Calculated properties

At the r2SCAN+rVV10 level, a surface Ni atom (bonded to 6 Al and 4 Ni, and to C of the adsorbate; 0.1 Å below the adsorbate-free surface's top heavy atom; one of 2 alike) beside reacted GaMe3 (split into C2H6Ga (on Ni) and CH3 (on Al and Ni)) on bare (110) face of NiAl (coverage 1.08 × 10¹⁴ cm⁻²) (remark: other products may be lower) shows a d_min(Ni–Al) of 2.42 Å, a longest Ni–Al bond length of 2.52 Å, a shortest Ni-Ni bond distance of 2.70 Å, a longest Ni–Ni bond of 2.96 Å and a distance from surface Ni to the bonded C atom of the adsorbate of 2.24 Å.